- Rb2BaSn2Se4 (space group C2/m), P substituting for Se (6-fold site), 1 in 12: r²SCAN lattice constant a 18.55 Å, lattice constant b 4.222 Å, lattice constant c 8.948 Å, mean distance from the doped site to its 2 nearest neighbours 2.564 Å, change in volume per atom -1.495 %
- 16H polytype of CdI2 (space group P63mc), sheet, 2 layers: rVV10 ionization potential 6.39 eV
- tetragonal AgZnVO4 (space group I-4): LDA (remark: doubtful: it includes the strain energy of another functional's geometry) energy of formation -1.79 eV per atom
- tetragonal HfCuGe2 (space group P4/nmm), Hf-site Y (Y_Hf), substitution level 1/8: PBEsol density of states within about 0.4 eV of the Fermi level 0.386 states/eV per atom
- orthorhombic Ta3Cr2Mn (space group Cmmm): PET-OMat-S (machine-learned potential) transverse speed of sound in a polycrystal 2.503 km/s, elastic Debye temperature 341.4 K
- cubic Y2FeGa6 (space group Fm-3m), (111) slab, thickness t = 4.9 Å: HSE06 net moment 0.24 μB per atom
- Sc5AsSe4 (space group Immm): PBEsol elastic Debye temperature 372.2 K
- monoclinic Sr2Pt2Al3 (space group C2/m), (001) slab, thickness t = 6.5 Å: r²SCAN work function 3.56 eV
- arsenopyrite-type iridium pernitride, Ir-site Ag (Ag_Ir), substitution level 1/16: LDA (remark: doubtful: it includes the strain energy of another functional's geometry) substitution energy 2.98 eV
- monoclinic strontium tellurate (space group C2/c): r²SCAN (remark: doubtful: it includes the strain energy of another functional's geometry) energy of formation -1.93 eV per atom
- tetragonal TaW4Ir5 (space group P4/mmm): PBEsol lowest optical phonon at the zone centre (negative if imaginary) 52.76 cm⁻¹
- tetragonal yttrium oxychloride (space group P4/nmm), (100) slab, thickness t = 3.9 Å: r²SCAN ionization potential 7.50 eV
- UOS (space group P4/nmm), (100) surface, 5.6 Å film: PBEsol (remark: doubtful) work function 4.27 eV
- hexagonal Nb2IrAl3 (space group P6_3/mmc): HSE06 density of states within about 0.4 eV of the Fermi level 0.426 states/eV per atom
- orthorhombic Nb3N (space group Pnma): r2SCAN-L (remark: doubtful: it includes the strain energy of another functional's geometry) energy of formation -0.69 eV per atom
- hexagonal ScAuIn (space group P-62m), neutral vacancy on the Au sublattice (V_Au) (next to 6 In and 3 Sc), 27-atom supercell: r²SCAN density of states within about 0.4 eV of the Fermi level 0.403 states/eV per atom
- MoPd4 (space group R-3m), (10-11) surface, 9.5 Å film: HSE06 (remark: doubtful: it includes the strain energy of another functional's geometry) surface energy 1.75 J/m²
- orthorhombic CaPd2Sb (space group Pnma), Ca-site Ba (Ba_Ca), substitution level 1/8: PBEsol substitution energy 0.24 eV
- orthorhombic Cu2InSn (space group Pmmn), (100) slab, thickness t = 6.1 Å: HISS+SOC calculated band gap 0.00 eV
- tetragonal MgPd5Al4 (space group P4/mmm), (110) slab, thickness t = 8.6 Å: HSE06 (remark: doubtful: it includes the strain energy of another functional's geometry) surface energy 1.31 J/m²
- rhombohedral lanthanum gallate (space group R-3c), La-site Sr (Sr_La), substitution level 1/8: LDA (remark: doubtful) net spin moment of the cell 0.012 μB, largest spin moment on one atom 0.001 μB
- monoclinic Ba6Ag5Ga (space group C2/m), neutral vacancy on the Ag sublattice (V_Ag) (site 1 of 3), 24-atom supercell: HSE06 density of states within about 0.4 eV of the Fermi level 0.710 states/eV per atom
- Ba3MnSb2O6 (space group P-3), Cs substituting for Ba (9-fold site), 1 in 9: BEEF-vdW density of states within about 0.4 eV of the Fermi level 0.214 states/eV per atom, spin polarisation near the Fermi level 5.36 %, net spin moment of the cell 12.71 μB, largest spin moment on one atom 4.342 μB
- monoclinic TiAu9 (space group C2/m), neutral Ti-on-Au antisite (Ti_Au) (site 2 of 5), 30-atom supercell: r²SCAN mean outward shift of the defect site's first shell of neighbours -0.043 Å, largest shift of a host atom 0.101 Å